DFT results

According to DFT-r2SCAN, amorphous Hf67Si28Al5 oxynitride with 50% N (remark: a learned potential made the glass) has a static dielectric constant of 17.3.
At the DFT-HSE06 level, Si0.54Al0.24La0.22O1.287N0.322 glass (remark: a learned potential made the glass) shows a calculated electronic band gap taking tail states into account of 4.63 eV.
According to DFT-r2SCAN, 60La2O3·32ZrO2·8HfO2 glass (remark: a learned potential made the glass) has a static dielectric constant of 27.1.
At the r²SCAN with HSE06's shift level, 57.1TiO2·14.3Bi2O3·28.6PbO glass (remark: a learned potential made the glass) shows a calculated Tauc optical gap of 3.50 eV and an index of refraction at 633 nm of 2.405.
According to DFT-r2SCAN, amorphous Fe60B20Co20 (remark: a learned potential made the glass) has a density of 7.591 g cm⁻³, an average coordination number of 12.3, a mean bond length of 2.460 Å and a formation energy per atom of 0.00653 eV atom⁻¹.
According to r²SCAN+rVV10, Si45N55 glass (at.%, density 2.654 g/cm³) (remark: a learned potential made the glass) has a Young modulus of 213 GPa, a mean bond length of 1.788 Å, a formation energy per atom of -0.954 eV atom⁻¹ and a pressure of -8.7 GPa.
At the r²SCAN with HSE06's shift level, Ge40As10Te50 glass (at.%) (remark: a learned potential made the glass; this method failed a lab check: Tauc gap, between like materials) shows a calculated Tauc optical gap of 0.359 eV.
According to r²SCAN with HSE06's shift, 35.7Ta2O5·57.1TiO2·7.1Bi2O3 glass (remark: a learned potential made the glass) has a calculated Tauc optical gap of 4.15 eV and an index of refraction at 633 nm of 2.259.